Computed values

Task: estimate the LC-ωPBE-D3(BJ)/SMD//B3LYP-D4 result for Si–N bond cleavage in SiH₃–NHSiH₃ (cluster model of H-rich nitride or polysilazane) by HF with H₃O⁺ in aqueous solution (3 additional explicit water molecules, 1 M preassociated etchant, associative pathway) (remark: this method missed its lab check; the change with temperature is unreliable; ωB97M-V's Si-N barriers are far below those from measured etch rates).
Answer: base-10 logarithm of the per-bond Eyring rate in s⁻¹ at 80 °C and a pre-associated etchant concentration of 1 mol L⁻¹ 7.4

Task: estimate the DD-RSH-CAM result for the point defect Ru_{Si} in 4H-silicon carbide (substitutional site 2b, coordination number 4 with C ligands, mean bond length at the site 1.89 Å).
Answer: lower end of the stable charge-state range -1 e

Task: estimate the ωB97M-V//r2SCAN+rVV10 result for tetrakis(tert-butoxo)hafnium adsorbed on a full inhibitor layer of butylphosphonic acid (bound by BuPO3H2 + OH* → PC4H10O3* + H2O; 3.3 per nm²), less one molecule per cell, on amorphous HfO2 with 6.7 OH per nm² (1.19 nm² cell) (remark: not checked against measurements; crowded by its periodic images; one patch of a glass that a learned potential made).
Answer: E_ads of the molecule (negative = bound) -1.49 eV

Q: What does TASK give for a near-interface hydrogen interstitial in SiO₂/4H-SiC(11̄00) (2.0 Å into the 4H-SiC from interface 1, bonded to 1 C + 1 Si at charge +1, bonded to 1 C at charge -1) (remark: one site in one model; the same calculation in HSE06 missed its lab check)?
A: The position of the +1/-1 charge transition level relative to the valence-band maximum of 4H-SiC is 1.29 eV.

Task: estimate the HSE06 on r2SCAN+rVV10 geometries result for hexagonal MoS₂ (2H, P63/mmc) with 12.5% Ta occupancy of the Mo site (2.3×10²¹ Ta atoms/cm³) (bulk layered host at its undoped r2SCAN+rVV10 lattice constants, regularly spaced neutral dopants, without spin-orbit effects) (remark: this method missed its lab check).
Answer: rigid-band m*_opt of the dopant-free host at matched hole concentration 0.880 m_e and ħω_p (unscreened, undoped host in the RBA, equal hole density) 1.90 eV

Task: estimate the PBEsol ΔSCF on r2SCAN+rVV10 geometries result for a C atom (bonded to 2 H and 2 C; one of 2 alike) of intact adsorbed 3-hexyne on Ru(0001)-(1×1)-H with H in all fcc hollows (areal coverage of 0.99 per square nanometer) (remark: its lab check passed, but had no case like this; at best metastable, as a reacted form is lower; a bond of the surface opens).
Answer: C 1s binding energy (referenced to the Fermi level, calibrated to one measured line) 284.52 eV

Task: estimate the r2SCAN on r2SCAN+rVV10 geometries result for a C atom (in C14H17Ru; bonded to 3 C and Ru) of reacted Ru(EtCp)2 (split into C14H17Ru (on Ir) and H (on Ir)) on clean Ir(111) (areal coverage of 0.98 per square nanometer) (remark: other products may be lower).
Answer: C Bader charge (ground state) -0.13 e, atoms-in-molecules (AIM) charge on C with the core vacancy present and its charge counted -1.19 e and increase in the adsorbate's Bader electron population with the core hole (an overestimate of the charge transfer) 0.86

Task: estimate the r2SCAN+rVV10 result for t-HfO₂:Y (P42/nmc) with 6.25% Y on the cation sublattice and 1.56% charge-compensating V_O on the O sublattice (lattice-matched to the polar phase's (001) plane under 0% biaxial strain, own minimum-energy orientation, cation disorder from a single Hf₃₀Y₂O₆₃ SQS) (remark: not checked against measurements; the tetragonal cell is distorted, and is tetragonal only on average).
Answer: average ion-clamped dielectric constant ε∞ 4.66

Q: What does B2GP-PLYP-D3(BJ)//ωB97X-D3(BJ) give for the gas-phase dissociative electron attachment e⁻ + AsOF → AsO + F⁻ (remark: not checked against measurements)?
A: The thermochemical reaction threshold ΔE(0 K) is 1.42 eV.

Task: estimate the r2SCAN+rVV10 result for the reaction Si-O + H2 → Si-H + H-O of one molecule with one Si-O bond in amorphous SiO2 (at one 1.63 Å bond picked as typical, with the attacked Si bonded to 4 O, and the leaving O to 2 Si at an angle of 142° to the bond, in the product) (remark: a learned potential made the glass).
Answer: q_Bader(attacked Si) 3.14 e, partial charge (Bader) on the leaving O -1.47 e, q_Bader(attacking H of the molecule) -0.66 e and Bader effective charge of the H atom that undergoes transfer 0.66 e

Q: What does rev-vdW-DF2 give for CHCHCCC adsorbed on Ni/Si-terminated NiSi(111)?
A: The shortest adsorbate-to-substrate C–Si bond distance is 1.86 Å, the shortest adsorbate-to-substrate C–Ni bond distance is 2.00 Å, the longest C–C bond in the adsorbed species is 1.45 Å and the largest C-H bond length inside the adsorbate is 1.10 Å.

Task: estimate the r2SCAN-D4//ωB97X-D3(BJ) result for the gas-phase dissociative ionization e⁻ + InMe2(hfac) → InMe2⁺ + hfac + 2 e⁻ (hfac: hexafluoroacetylacetonato) (remark: not checked against measurements).
Answer: thermochemical reaction threshold ΔE(0 K) 10.27 eV

Task: estimate the ωB97M-V/SMD//B3LYP-D4 result for the transition state in the aqueous cleavage of the Si-O bond of Si(CH3)3-OSi(OH)3 (a cluster model of a silylated oxide or low-k film) by H3PO4 with H3O⁺ (3 further explicit waters, etchant at 1 mol/L, its parts already together, direct path with no adduct; at this point: Si-O forms, Si-O breaks and 2 H transfers).
Answer: WBI(Si–O_leaving) 0.39, net atomic charge of the silicon centre from intrinsic atomic orbitals 1.50 e, IAO charge on the leaving O -0.86 e and Si-O WBO (bond being formed) 0.22

Q: What does r2SCAN + T-matrix and Boltzmann transport give for the point defect Ca_{Si} in zinc-blende Ge₀.₅Si₀.₅ (space group F4̄3m) (ordered structure, charge state -2, off-center Ca, free-carrier scattering neglected, defect concentration 1 × 10²⁰ cm⁻³) (remark: this method missed its lab check on dopants that give free carriers; the real, disordered material conducts heat much less well)?
A: The average phonon-defect relaxation rate 1/τ at 0.5 THz, force-constant change only is 0.073 ns⁻¹, the average phonon-defect relaxation rate 1/τ at 1 THz, force-constant change only is 1.4 ns⁻¹, the average phonon-defect relaxation rate 1/τ at 1.5 THz, force-constant change only is 15 ns⁻¹, the average phonon-defect relaxation rate 1/τ at 2 THz, force-constant change only is 200 ns⁻¹, the average phonon-defect relaxation rate 1/τ at 3 THz, force-constant change only is 130 ns⁻¹ and the average phonon-defect relaxation rate 1/τ at 4 THz, force-constant change only is 97 ns⁻¹.

Q: What does HSE06-D3(BJ)//r2SCAN+rVV10 give for the reaction Si-H* + SiMe3(NMe2) → Si-SiMe3* + HNMe2 (SiMe3(NMe2) = (dimethylamino)trimethylsilane) on (0001)-oriented β-Si₃N₄ surface exposing 6.0 Si-H sites/nm² and 6.0 NH sites/nm² (lateral cell area: 1.50 nm²) (remark: r2SCAN+rVV10 missed its lab check on barriers)?
A: The energy barrier with respect to the adsorbed state is 2.30 eV and the ETS − E(separated reactants) is 1.61 eV.

Q: What does r2SCAN give for GaAs (space group F-43m) (in shear on (001) along [110], other stresses relaxed) (remark: on a coarse k-mesh that may miss the band edges)?
A: The band-gap energy at the highest point of the r2SCAN stress–strain curve is 0.00 eV.

Task: estimate the HSE06 on r2SCAN geometries result for a Ga atom (bonded to 5 O at 1.87 to 2.34 Å) in amorphous InGaZnO4 (defect-free, quenched sample 5) (remark: such values missed their lab check; a learned potential made the glass).
Answer: quadrupole interaction constant C_Q of the ⁷¹Ga nucleus 24.1 MHz

Q: What does PBE0-D3(BJ)//ωB97X-D3(BJ) give for the InF₃⁻ + CO channel of dissociative attachment to InF₃(CO) in the gas phase (remark: not checked against measurements)?
A: The thermochemical reaction threshold ΔE(0 K) is -2.01 eV.

Q: What does RPBE on r2SCAN+rVV10 geometries give for In single atom on defective free-standing graphene with one C vacancy (remark: the same calculation in r2SCAN+rVV10 missed its lab check)?
A: The E_ads at the most favorable site, referenced to the isolated atom, positive for binding is 2.18 eV, the relative energy of the permeation transition state (reference: isolated atom) is 2.41 eV, the energy relative to an adatom on the pristine sheet at its deepest site is -1.82 eV and the transition-state energy for passing through the sheet, relative to an adatom on the pristine sheet is 2.78 eV.

Task: estimate the PBEsol result for an ordered substitutional alloy with B occupying 1/8 of the Si sites in silicon (space group Fd3̄m) (charge-neutral Si₇B cell with P4̄3m symmetry, under [111] uniaxial tensile stress, remaining stresses zero) (remark: not checked against measurements; earlier instabilities weren't tested).
Answer: theoretical tensile strength, taken at the first true-stress peak 23.2 GPa, engineering strain corresponding to the ideal tensile strength 19.2 % and relative change in theoretical tensile strength σth vs. the pure host 14.5 %

Task: estimate the ωB97M(2) with measured sublimation enthalpies and rev-vdW-DF2's formation energy of the solid result for the reaction NbH3Cp2(g) + 4/3 Si3H8(g) → NbSi2(s) + 2 cyclo[CH(SiH3)CHCHCHCH](g) + 23/6 H2(g) (remark: the same calculation in ωB97M-V missed its lab check).
Answer: ΔHr at 298 K -1.30 eV

Task: estimate the rev-vdW-DF2 result for SiH₃ on Rh(211) (remark: a bond is so stretched that an adsorbate may be little more than its pieces; some starts fell apart, so it may be short-lived).
Answer: net QTAIM charge on the adsorbate 0.66 e, ΔWF on adsorption, 1.07 nm² per adsorbate -0.09 eV and highest harmonic vibrational frequency of the adsorbate 2146 cm^-1

Task: estimate the HSE06 (partly with r2SCAN force constants) + T-matrix and Boltzmann transport result for Au on In's site in zinc-blende InP (space group F-43m) (charge -2, no free-carrier scattering) (remark: the same calculation in r2SCAN missed its lab check on dopants that give free carriers; the defect's scattering is probably a little low).
Answer: defect concentration for a 10% reduction in lattice thermal conductivity at 300 K 8.7e+17 per cm³ and defect concentration for a 50% reduction in lattice thermal conductivity at 300 K 3e+19 per cm³

Task: estimate the LC-ωPBE-D3(BJ)/SMD//B3LYP-D4 with no outer waters result for the aqueous conversion of [Cu(CHO2)(H2O)2] (distorted T-shaped, singlet, ligand bound by 1 carboxyl O) to [Cu(CHO2)(H2O)] (linear, singlet, ligand bound by 1 carboxyl O) (balanced by liquid water; ligand, in any protonation state: formate) (remark: not checked against measurements).
Answer: standard Gibbs free energy change at 25 °C -10.8 kJ mol⁻¹